DFT results

- ordered K2Se0.5S0.5 (space group P4/mmm): LDA Debye temperature derived from elastic moduli 218.0 K
- ZrTaSi2 (space group R-3m): GGA-PBEsol Debye temperature derived from elastic moduli 353.4 K
- osmium (space group P63/mmc): GGA-PBEsol Debye temperature derived from elastic moduli 484.4 K; vs experiment: Debye temperature 500 K (0 K)
- Hf2CO (space group P-3m1): r²SCAN Debye temperature derived from elastic moduli 447.8 K
- AlBN2 (space group P-4m2): GGA-PBEsol Debye temperature derived from elastic moduli 1197 K
- potassium tantalate (space group Pm-3m): PET-OMAD-S (machine-learned potential) Debye temperature derived from elastic moduli 584.6 K; vs experiment: Debye temperature 594 K (cubic perovskite, from elastic constants)
- Sr2AsBr (space group R-3m): GGA-PBEsol Debye temperature derived from elastic moduli 217.4 K
- NbRh (space group P4/mmm): GGA-PBEsol Debye temperature derived from elastic moduli 392.2 K
- MoNbSi (space group P3m1): GGA-PBEsol Debye temperature derived from elastic moduli 328.3 K
- Rb3AgCl4 (space group Pm-3m): PET-OMAD-S (machine-learned potential) Debye temperature derived from elastic moduli 177.2 K
- ordered K0.25Li0.75F (space group Pm-3m): GGA-PBEsol Debye temperature derived from elastic moduli 513.6 K
- ordered Sn0.5Ge0.5O2 (space group Cmmm): GGA-PBEsol Debye temperature derived from elastic moduli 602.0 K
- YGaN2 (space group P-4m2): LAK Debye temperature derived from elastic moduli 370.1 K
- ordered InP0.5As0.5 (space group R-3m): GGA-PBEsol Debye temperature derived from elastic moduli 268.2 K
- ordered Sc0.75Ga0.25N (space group Cm): GGA-PBEsol Debye temperature derived from elastic moduli 550.9 K
- TiSiC2 (space group P3m1): GGA-PBEsol Debye temperature derived from elastic moduli 685.0 K
- ordered ZnS0.5Te0.5 (space group P-4m2): GGA-PBEsol Debye temperature derived from elastic moduli 269.8 K
- GaBPSb (space group P3m1), biaxially strained by +1.5% in the (0001) plane: GGA-PBEsol Debye temperature derived from elastic moduli 435.1 K
- NbCu2Ir (space group P4/mmm): r²SCAN Debye temperature derived from elastic moduli 276.8 K
- TiWCuAl (space group F-43m): GGA-PBEsol Debye temperature derived from elastic moduli 295.5 K
- ordered BeTe0.5Se0.5 (space group P-4m2): LDA Debye temperature derived from elastic moduli 390.0 K
- NbMo2 (space group I4/mmm): GGA-PBEsol Debye temperature derived from elastic moduli 432.1 K
- ordered PbTe0.5Se0.5 (space group P4/mmm): GGA-PBEsol Debye temperature derived from elastic moduli 192.7 K
- MoW2 (space group I4/mmm), using the NbW2 cell parameters: LDA Debye temperature derived from elastic moduli 376.5 K
- NiCuAl (space group P3m1): r²SCAN Debye temperature derived from elastic moduli 430.6 K
- SnGeSi4 (space group I-4m2): LDA Debye temperature derived from elastic moduli 447.5 K
- ordered Hf0.5Ti0.5B (space group P4/mmm): GGA-PBEsol Debye temperature derived from elastic moduli 472.4 K
- CsCl-type LuAg: GGA-PBEsol Debye temperature derived from elastic moduli 219.1 K
- BPS4 (space group I-4): GGA-PBEsol Debye temperature derived from elastic moduli 414.1 K
- Na2IF (space group P4/mmm): GGA-PBEsol Debye temperature derived from elastic moduli 215.1 K
- RuCuAl2 (space group P4/mmm): GGA-PBEsol Debye temperature derived from elastic moduli 510.0 K
- WPtGe2 (space group Fm-3m): r²SCAN Debye temperature derived from elastic moduli 297.3 K